Relaxed structures from a DFT study of the aqueous cleavage of the Si-Si bond of SiH2(SiH3)-SiH3 (a cluster model of silicon) by OH⁻; 6 further explicit waters

They can include metastable forms and fragments. Learned potentials proposed many of the starting structures.

The reactants' complex (21 H, 7 O and 3 Si atoms, charge -1, singlet), relaxed in B3LYP-D4 in a continuum of water:
31
pbc="F F F"
Si 3.007 -1.254 1.944
Si 0.787 -1.986 2.154
Si -0.423 -0.517 3.526
O -1.023 -1.333 -1.997
O -1.448 1.196 -3.132
O -1.638 1.89 -0.671
O 1.56 -0.376 -1.402
O 0.81 1.766 0.157
O 1.279 1.232 -3.706
O -2.457 -0.405 0.212
H 3.695 -1.403 3.256
H 3.751 -2.053 0.935
H 3.062 0.178 1.554
H 0.787 -3.341 2.775
H 0.141 -2.094 0.821
H 0.213 -0.449 4.869
H -0.42 0.85 2.942
H -1.833 -0.956 3.697
H -1.539 -1.147 -1.178
H -2.228 1.462 -3.64
H -1.582 1.553 -2.175
H -2.123 2.695 -0.442
H -2.21 0.539 -0.087
H 1.34 0.359 -0.779
H -1.211 -0.543 -2.552
H -0.167 1.859 -0.13
H 0.78 1.594 1.109
H 0.302 1.311 -3.626
H 0.691 -0.811 -1.563
H -3.41 -0.48 0.063
H 1.509 0.664 -2.936

The products' complex (21 H, 7 O and 3 Si atoms, charge -1, singlet), relaxed in B3LYP-D4 in a continuum of water:
31
pbc="F F F"
Si 0.686 3.531 -0.323
Si 1.624 1.52 -1.126
Si 0.566 1.043 3.164
O 0.592 0.278 -1.054
O -1.874 0.685 -0.22
O 1.086 -1.979 0.159
O -2.735 -1.948 -0.013
O -0.754 -3.111 -1.633
O -0.887 -2.344 2.104
O -0.427 -0.845 -3.211
H 1.672 4.649 -0.381
H 0.235 3.418 1.093
H -0.5 3.947 -1.125
H 2.877 1.274 -0.341
H 2.086 1.796 -2.526
H 1.449 0.658 2.04
H 1.019 2.339 3.728
H 0.623 0.004 4.221
H -0.83 1.18 2.681
H -1.812 1.017 0.688
H -0.921 0.547 -0.511
H 0.964 -1.079 -0.287
H 2.041 -2.131 0.207
H -2.492 -0.995 -0.106
H -2.118 -2.409 -0.628
H -0.676 -2.391 -2.303
H -0.04 -2.89 -0.995
H -1.631 -2.235 1.471
H -0.1 -2.22 1.53
H 0.275 -0.933 -3.872
H 0.002 -0.376 -2.431

An intermediate (21 H, 7 O and 3 Si atoms, charge -1, singlet), relaxed in B3LYP-D4 in a continuum of water:
31
pbc="F F F"
Si 1.051 -1.687 -2.51
Si 0.262 0.403 -1.798
Si -1.698 0.127 -3.37
O 1.593 0.725 -0.534
O -1.618 -0.465 3.012
O 0.916 2.254 1.529
O 1.043 0.272 3.507
O 1.751 -1.306 1.269
O -0.767 -2.362 1.137
O -1.819 1.952 1.616
H 1.188 -1.713 -3.997
H 2.361 -2.154 -1.96
H 0.055 -2.743 -2.164
H 0.648 1.619 -2.582
H -0.724 0.459 -0.677
H -1.427 0.062 -4.853
H -2.655 1.292 -3.275
H -2.618 -1.05 -3.156
H 2.459 0.921 -0.925
H -1.408 -1.142 2.328
H -1.777 0.365 2.504
H 1.32 3.132 1.47
H 1.221 1.746 0.719
H 1.075 1.063 2.924
H 0.1 -0.012 3.454
H 1.748 -0.58 0.591
H 1.607 -0.829 2.118
H 0.163 -2.016 1.107
H -1.125 -2.199 0.252
H -0.848 2.131 1.558
H -2.076 1.736 0.706

An intermediate (21 H, 7 O and 3 Si atoms, charge -1, singlet), relaxed in B3LYP-D4 in a continuum of water:
31
pbc="F F F"
Si -3.15 2.839 0.879
Si -1.83 2.289 -0.988
Si -0.899 -0.138 2.302
O -0.767 1.05 -0.659
O -0.326 -3.048 0.099
O 2.268 -1.098 -2.349
O 2.716 -0.248 1.435
O 2.431 -2.599 0.021
O -0.515 -1.347 -2.065
O 2.03 1.161 -0.869
H -2.328 3.305 2.025
H -3.994 1.699 1.321
H -4.058 3.954 0.483
H -2.707 1.888 -2.121
H -1.059 3.484 -1.428
H -1.176 -1.637 2.423
H 0.408 -0.141 3.096
H -1.813 0.323 3.425
H -0.818 0.668 0.311
H -0.471 -2.449 -0.676
H -0.679 -2.555 0.861
H 2.27 -0.208 -1.904
H 2.825 -1.013 -3.136
H 2.617 -1.134 1.001
H 1.953 -0.18 2.035
H 1.476 -2.826 0.115
H 2.484 -2.182 -0.867
H 0.436 -1.322 -2.31
H -0.663 -0.481 -1.622
H 1.048 1.2 -0.827
H 2.29 0.746 -0.011
